formula; theory; remark; activation energy Q for diffusion parallel to [0001], incl. any defect formation [eV]; activation energy in the easiest direction minus the bulk value [eV]; minimum Qgb plus segregation energy, relative to lattice diffusion [eV]
Ga diffusion along the Σ7 (21-30)[0001] symmetric tilt grain boundary in hcp Ru; r2SCAN; "this method missed its lab check; may depend on the cell's width"; 2.39; -2.27; -3.15